Calculated properties

crystal  system  method  remark  result
amorphous InGaZnO4 with a low mass density of 4.75 g cm⁻³  O atom (bonded to 1 In, 1 Ga and 2 Zn; 2.89 Å from the defect) at interstitial H (charge -1; as a hydroxyl; nearest metals Ga at 2.5 Å, Zn at 2.5 Å, Ga at 2.9 Å, Zn at 2.9 Å and Zn at 3.2 Å)  HSE06 on r2SCAN geometries  such values missed their lab check; a learned potential made the glass; metals trap two of the electrons, and in HSE06 such forms are almost never as stable as charge +1; includes a lasting rearrangement of the glass  nuclear quadrupole coupling constant C_Q of ¹⁷O -2.70 MHz
amorphous SiO2 surface bearing 4.1 OH groups per nm²  reaction O-H* + HfCpCl3 → O-HfCl3* + CpH (HfCpCl3 = trichloro(cyclopentadienyl)hafnium) at a full inhibitor layer of (dimethylamino)trimethylsilane (bound by SiMe3(NMe2) + H* → SiC3H9* + C2H7N; 2.8 per nm²), A = 1.45 nm² per cell  r2SCAN+rVV10  not checked against measurements; a higher saddle may lie on the way; one patch of a glass that a learned potential made; the slab has a lower form  ΔE‡ relative to the separated reactants 2.27 eV; activation energy E_a referenced to the adsorbed state 2.84 eV; ΔE_TS, inhibited minus uninhibited surface, each at its best site 2.29 eV